Cu2LuO4 in I41/a; HSE06; ΔE_f -1.66 eV per atom
TaCs2FrO4 in I-42m; r2SCAN; ΔE_f -2.38 eV per atom
ZnAg2GeS2Se2 in Fmm2; r2SCAN; ΔE_f -0.42 eV per atom
ordered PtS1.75Te0.25 in R3m; LDA; ΔE_f -0.57 eV per atom
SnCdS2 in P63mc; LDA; ΔE_f -0.51 eV per atom
SrYAu2Ga2 in P-3m1; HSE06; ΔE_f -0.79 eV per atom
Pb3MgSeSTe2 in Pm; r2SCAN; ΔE_f -0.66 eV per atom
ordered Ca3Mg0.5Cd1.5In0.5Ga0.5 in I4mm; LDA; ΔE_f -0.40 eV per atom
ordered In0.5Al0.5BP2 in Pm; r2SCAN; ΔE_f -0.11 eV per atom
NiIrZrMg in F-43m; SevenNet-l3i5 (machine-learned potential); ΔE_f -0.58 eV per atom
Hf2Zr3VN6 in P-62m; r2SCAN; ΔE_f -1.73 eV per atom
PdNbTiHf in P4mm; PBEsol; ΔE_f -0.35 eV per atom
BiBaRb in P63/mmc; LAK; ΔE_f -0.80 eV per atom
GaSr3O in Pm-3m; MACE-MPA-0 (machine-learned potential); ΔE_f -1.28 eV per atom
YScN2 in R3m; r2SCAN+D3(BJ) (remark: doubtful: it includes the strain energy of another functional's geometry); ΔE_f -2.10 eV per atom
ZnNiHfMg in F-43m; PET-OMat-S (machine-learned potential); ΔE_f -0.26 eV per atom